Computed values

We ran r²SCAN on NaPrMn2O6 [Pmn21] and found that its formation energy is -2.46 eV per atom.

We ran r²SCAN on CuLi5S3 [Imm2, No. 44] and found that its density is 2.41 g/cm³, its energy above competing phases is 13 meV/atom and its cohesive energy is 3.57 eV/atom.